DFT results

InVSe2 in P-6m2 by SOGGA => DOS within ~0.4 eV of E$_F$ 0.499 states/eV per atom
PdRhCo3 in Cmmm by PET-OMat-S (machine-learned potential) => compression modulus 177 GPa